Simulation summary

Task: estimate the PBEsol result for tetragonal InBSb2 (P-4m2, no. 115) (remark: without LO-TO splitting).
Answer: highest Γ-point phonon frequency 490 1/cm

Q: What does PBEsol give for AlB2-type yttrium diboride (remark: without LO-TO splitting)?
A: The highest Γ-point phonon frequency is 626 1/cm.